Calculated properties

DFT-r2SCAN run on AlV2C [P63/mmc, no. 194], vacancy-mediated migration of antimony, on the Al sublattice, in a pair with one Al vacancy finished: magnetic moment of Sb (at the transition state) = 0 μB, relaxation volume (at the transition state) = 4.6 Å³, shortest Sb-V distance (at the transition state) = 2.72 Å, shortest Sb-Al distance (at the transition state) = 2.74 Å
DFT-r2SCAN run on AlMo3 [Pm-3n, no. 223], vacancy-mediated migration of antimony, starting from Sb_Mo + V_Mo, lowest-energy pair with Sb moved to the Al site finished: magnetic moment of Sb (in the lowest state) = 0 μB, relaxation volume (in the lowest state) = 1.8 Å³, shortest Sb-Al distance (in the lowest state) = 2.77 Å, shortest Sb-Mo distance (in the lowest state) = 2.78 Å